- gaseous HfFCl, name: chlorofluorohafnium: ωB97X-D3(BJ) Hf-F distance 1.897 Å, Hf-Cl distance 2.325 Å, Cl-Hf-F angle 141 degrees
- gaseous HfF2Cl, name: chlorodifluorohafnium: ωB97X-D3(BJ) Hf-F distance (center to ligand) 1.904 Å, Hf-Cl distance 2.343 Å, Cl-Hf-F angle 121 degrees, F-Hf-F angle 118 degrees
- pre-reactive complex for the protonolysis reaction HfF$_{4}$ + N$_{2}$H$_{4}$ → Hf(NH$_{2}$NH)F$_{3}$ + HF in the gas phase, S = 0: ωB97X-D3(BJ) Hf-F distance (bond that the reaction breaks) 1.94 Å, Hf-F Mayer bond order (bond that the reaction breaks) 0.88, H-N distance (bond that the reaction breaks) 1.01 Å, H-N Mayer bond order (bond that the reaction breaks) 0.98, Hf-N distance (bond that the reaction forms) 2.42 Å, Hf-N Mayer bond order (bond that the reaction forms) 0.34
- HfClF$_{3}$···Al(CH$_{3}$)$_{2}$F product complex formed by gas-phase ligand exchange between HfF$_{4}$ and Al(CH$_{3}$)$_{2}$Cl, S = 0: ωB97X-D3(BJ) Hf-F distance (bond that the reaction breaks) 2.12 Å, Hf-F Mayer bond order (bond that the reaction breaks) 0.48, Al-Cl distance (bond that the reaction breaks) 4.37 Å, Al-Cl Mayer bond order (bond that the reaction breaks) 0.00, Hf-Cl distance (bond that the reaction forms) 2.33 Å, Hf-Cl Mayer bond order (bond that the reaction forms) 1.14
- gaseous HfF2(NMe2)⁻, singlet, anion of: (dimethylamido)difluorohafnium: ωB97X-D3(BJ) Hf-F distance (center to ligand) 1.954 Å, Hf-N distance 2.056 Å, F-Hf-F angle 128 degrees, F-Hf-N angle 116 degrees